DFT results

WO2 (P21/c)
functional: DFT-PBE
average distance between W and its 7 nearest neighbours: 2.090 Å